1. MgSbSe2Cl (#11): HSE06+D3 (remark: without LO-TO splitting) top zone-centre optical mode 324 cm^-1
2. SnGeS2 (Cmcm): HSE06 calculated electronic band gap 1.10 eV